CCSD(T)//ωB97X-D3(BJ) predicts that the gas-phase ligand exchange SnH(CH3)3 + BH3 → SnH2(CH3)2 + BH2CH3 (remark: not checked against measurements) has a ΔH_rxn at 298 K of -23.3 kJ mol⁻¹. PBE0-D3(BJ)//ωB97X-D3(BJ) predicts that the metathesis reaction WH(CH3)5 + SiH4 → WH2(CH3)4 + SiH3CH3 in the gas phase (remark: not checked against measurements) has a ΔH_rxn at 298 K of -52.1 kJ mol⁻¹. PW6B95-D3(BJ)//ωB97X-D3(BJ) gives the gas-phase protolysis Sc(acac)3 + HI → Sc(acac)2I + Hacac (Hacac: acetylacetone (enol), acac: acetylacetonate) (remark: the same calculation in ωB97M-V missed its lab check on transition metals' reaction enthalpies) a ΔH_rxn at 298 K of 31.5 kJ mol⁻¹. ωB97M-V//ωB97X-D3(BJ) predicts that the protonolysis reaction IrCl3 + (CH3)2NNH2 → Ir(CH3N(CH3)NH)Cl2 + HCl in the gas phase (remark: this method missed its lab check on transition metals' reaction enthalpies; strong spin-orbit coupling is left out) has a ΔH_rxn at 298 K of -95.3 kJ mol⁻¹, a free enthalpy of reaction Δ_rG at 100 °C and 1 bar of -76.5 kJ mol⁻¹, a free enthalpy of reaction Δ_rG at 200 °C and 1 bar of -71.4 kJ mol⁻¹, a free enthalpy of reaction Δ_rG at 300 °C and 1 bar of -66.6 kJ mol⁻¹ and a free enthalpy of reaction Δ_rG at 400 °C and 1 bar of -61.8 kJ mol⁻¹. r2SCAN-D4//ωB97X-D3(BJ) predicts that the metathesis reaction SiF4 + BCl3 → SiClF3 + BCl2F in the gas phase (remark: not checked against measurements) has a ΔH_rxn at 298 K of -5.9 kJ mol⁻¹. PBE0-D3(BJ)//ωB97X-D3(BJ) gives the gas-phase formation of Sc(CH3O)3 and HCl from Sc(CH3O)2Cl and CH3OH by protonolysis (remark: the same calculation in ωB97M-V missed its lab check on transition metals' reaction enthalpies) a ΔH_rxn at 298 K of 47.6 kJ mol⁻¹. PW6B95-D3(BJ)//ωB97X-D3(BJ) gives the gas-phase formation of BBrCl2 and HCl from BCl3 and HBr by protonolysis a ΔH_rxn at 298 K of 11.7 kJ mol⁻¹. r2SCAN-D4//ωB97X-D3(BJ) gives the gas-phase reaction Ru(dmbd)(CO)2 + Si(CH3)(OSiH3)3 → Ru(Si(OSiH3)3)(dmbd)(CH3)(CO)2 (second reactant: a molecular model of a methyl; surface modeled: a low-k organosilicate; dmbd: 2,3-dimethylbutadiene) (remark: not checked against measurements; the pair has a much lower bound form, so the molecule may stay on the site instead) a ΔH_rxn at 298 K of -3.7 kJ mol⁻¹. PW6B95-D3(BJ)//ωB97X-D3(BJ) gives the gas-phase protolysis Pt(CH3)(NH2)(CO)2 + NH3 → Pt(NH2)2(CO)2 + CH4 (remark: the same calculation in ωB97M-V missed its lab check on transition metals' reaction enthalpies) a ΔH_rxn at 298 K of 2.2 kJ mol⁻¹. ωB97M-V//ωB97X-D3(BJ) gives the gas-phase silylation TaI5 + Si2Cl6 → Ta(SiCl3)I4 + SiCl3I (remark: not checked against measurements; an atom bridges the metal and another atom in the product) a ΔH_rxn at 298 K of 19.7 kJ mol⁻¹, a free enthalpy of reaction Δ_rG at 100 °C and 1 bar of 17.5 kJ mol⁻¹, a free enthalpy of reaction Δ_rG at 200 °C and 1 bar of 16.4 kJ mol⁻¹, a free enthalpy of reaction Δ_rG at 300 °C and 1 bar of 15.2 kJ mol⁻¹ and a free enthalpy of reaction Δ_rG at 400 °C and 1 bar of 13.9 kJ mol⁻¹. PBE0-D3(BJ)//ωB97X-D3(BJ) gives the gas-phase ligand exchange TaBr5 + TiCl4 → TaBr4Cl + TiBrCl3 (remark: not checked against measurements) a ΔH_rxn at 298 K of -2.7 kJ mol⁻¹. r2SCAN-D4//ωB97X-D3(BJ) predicts that the gas-phase ligand exchange MoHCp(CO)3 + Al(CH3)3 → Mo(CH3)Cp(CO)3 + AlH(CH3)2 (remark: not checked against measurements) has a ΔH_rxn at 298 K of 83.3 kJ mol⁻¹. r2SCAN-D4//ωB97X-D3(BJ) gives the oxidative addition reaction Rh(CH2CHCH2)(CO)2 + HBr → RhH(CH2CHCH2)Br(CO)2 in the gas phase (remark: the same calculation in ωB97M-V missed its lab check on transition metals' reaction enthalpies; the path may end in a higher isomer of the product) a ΔH_rxn at 298 K of -51.3 kJ mol⁻¹. PBE0-D3(BJ)//ωB97X-D3(BJ) gives the metathesis reaction CoCl2 + SiH(CH3)3 → CoHCl + SiCl(CH3)3 in the gas phase (remark: not checked against measurements) a ΔH_rxn at 298 K of 38.7 kJ mol⁻¹. r2SCAN-D4//ωB97X-D3(BJ) predicts that MoO2Cl2 + HBr → MoO(OH)BrCl2 (addition, gas phase) (remark: not checked against measurements) has a ΔH_rxn at 298 K of -5.8 kJ mol⁻¹. ωB97M-V//ωB97X-D3(BJ) predicts that the gas-phase formation of SiH2INHC(CH3)3 and HI from SiH2I2 and (CH3)3CNH2 by protonolysis has a ΔH_rxn at 298 K of 5.3 kJ mol⁻¹, a free enthalpy of reaction Δ_rG at 100 °C and 1 bar of 15.2 kJ mol⁻¹, a free enthalpy of reaction Δ_rG at 200 °C and 1 bar of 18.2 kJ mol⁻¹, a free enthalpy of reaction Δ_rG at 300 °C and 1 bar of 21.1 kJ mol⁻¹ and a free enthalpy of reaction Δ_rG at 400 °C and 1 bar of 23.9 kJ mol⁻¹.